Calculated properties

Compound  Space group  Case  Functional  Static relative permittivity
BaSnHgO2Cl2  Cm  on the lattice of SnPbHgO2Cl2  r2SCAN  13.6
tetragonal AlRbO2  I-42d, No. 122  -  r2SCAN  9.0